First-principles data

r2SCAN+U predicts that Fe(NH3)2PO4 (P2_1/c) has a second-order elastic constant C44 of 37.2 GPa, a second-order elastic constant C55 of 22.4 GPa, a second-order elastic constant C66 of 20.9 GPa, a second-order elastic constant C15 of 3.8 GPa, a second-order elastic constant C25 of 1.4 GPa and a second-order elastic constant C35 of -2.7 GPa.
r2SCAN+rVV10 gives Ba6IrAu (C2/m) a second-order elastic constant C11 of 30.6 GPa, a second-order elastic constant C12 of 5.4 GPa, a second-order elastic constant C13 of 11.5 GPa, a second-order elastic constant C22 of 16.8 GPa, a second-order elastic constant C23 of 5.2 GPa and a second-order elastic constant C33 of 27.4 GPa.